Computed values

Fe3Se8 (space group R-3); r2SCAN+rVV10; formation energy -0.23 eV/atom
Fe8Pt (space group I4/mmm); r2SCAN; largest atomic moment 2.91 μB; magnetisation 2.37 T; size of the spin polarisation at Fermi level 42 %; lead of parallel spins over the best other order 195 meV per magnetic atom
Fe<sub>3</sub>Pt<sub>4</sub>Al (space group P4/mmm, No. 123); r2SCAN; shear modulus 88 GPa; Young's modulus 231 GPa
Li3V2Sb4 (space group P63/mmc); PBEsol; bulk modulus 75 GPa
BaCo2Ge2 (space group I4/mmm), (103) surface, no spin; PBEsol; work function 3.65 eV
GeSi₂Sr₂Zn (space group P6₃/mmc); r2SCAN; formation energy -0.50 eV/atom
Tl4SeI2 (space group Pbam), (201) surface; r2SCAN+rVV10; surface energy 0.22 J/m2
MgZrN<sub>2</sub> (space group I4<sub>1</sub>/amd, No. 141); r2SCANh; formation energy -1.63 eV/atom